DFT results

formula, case, theory, remark, ΔE of ligand uptake [eV]
(100)-oriented β-ZrF4 surface, "reaction Zr(CF3COO)3* + F* + CF3COOH(g) → Zr(CF3COO)4* + HF(g) at a top Zr atom (originally bonded to 6 F), A = 1.54 nm² per surface cell", HSE06-D3(BJ)//r2SCAN+rVV10, not checked against measurements; a state may be metastable, 0.60
α-AlF3(11-20), "reaction Al(acac)2* + F* + Hacac(g) → Al(acac)3* + HF(g) at a top Al atom (originally bonded to 5 F), A = 1.39 nm² per surface cell", ωB97M-V//r2SCAN+rVV10, not checked against measurements; a state may be metastable, 0.19
(100)-oriented β-ZrF4 surface, "reaction ZrH* + F* + SiH4(g) → ZrH2* + SiH3F(g) at a top Zr atom (originally bonded to 6 F), A = 1.54 nm² per surface cell", ωB97M-V//r2SCAN+rVV10, not checked against measurements, 0.95
amorphous HfF4, "reaction Hf* + F* + CH3OH(g) → Hf(OCH3)* + HF(g) at a top Hf atom (originally bonded to 6 F), 1.39 nm² cell", HSE06-D3(BJ)//r2SCAN+rVV10, not checked against measurements; one site of one small amorphous model, -0.03
glassy GaF3, "reaction Ga* + F* + Al(CH3)3(g) → Ga(CH3)* + AlF(CH3)2(g) at a top Ga atom (originally bonded to 5 F), A = 1.39 nm² per surface cell", rev-vdW-DF2//r2SCAN+rVV10, not checked against measurements; one site of one small amorphous model, -1.84
(0001) surface of LaF3, "reaction La* + CH3CN(g) → La(CH3CN)* at a top La atom (originally bonded to 9 F), A = 1.33 nm² per surface cell", RPBE//r2SCAN+rVV10, not checked against measurements, -0.01
(10-10) surface of LaCl3, "reaction La(acac)2* + Cl* + Hacac(g) → La(acac)3* + HCl(g) at a top La atom (originally bonded to 8 Cl), A = 1.96 nm² per surface cell", RPBE//r2SCAN+rVV10, not checked against measurements, 1.18
F-covered amorphous HfO2 (6.7 F atoms/nm²), "reaction Hf(NMe2)2* + F* + HNMe2(g) → Hf(NMe2)3* + HF(g) at a top Hf atom (originally bonded to 5 F and 1 O), A = 1.19 nm² per surface cell", rev-vdW-DF2//r2SCAN+rVV10, "not checked against measurements; one patch of a glass that a learned potential made; the surface is metastable, as it has a lower form", 1.30
(110) surface of ZnF2, "reaction Zn* + F* + SiI4(g) → ZnI* + SiFI3(g) at a top Zn atom (originally bonded to 5 F), A = 1.65 nm² per surface cell", r2SCAN+rVV10, not checked against measurements, -1.04
"fluorinated β-Ga2O3(010), with 11.6 F per nm²", "reaction Ga(SCH3)2* + F* + CH3SH(g) → Ga(SCH3)3* + HF(g) at a top Ga atom (originally bonded to 3 F and 2 O), 1.37 nm² cell", RPBE//r2SCAN+rVV10, "not checked against measurements; a state may be metastable; the surface is metastable, as it has a lower form", 0.87
NiCl2(10-14), "reaction Ni* + CO(g) → Ni(CO)* at a top Ni atom (originally bonded to 5 Cl), 1.44 nm² cell", rev-vdW-DF2//r2SCAN+rVV10, not checked against measurements, -0.78
MgCl2(10-14), "reaction Mg* + Cl* + CH3OH(g) → Mg(OCH3)* + HCl(g) at a top Mg atom (originally bonded to 5 Cl), 1.56 nm² cell", ωB97M-V//r2SCAN+rVV10, not checked against measurements, 0.22